Q: What does r²SCAN-L give for MgZr2Sn [I4/mmm]?
A: The theoretical band gap is 0.00 eV.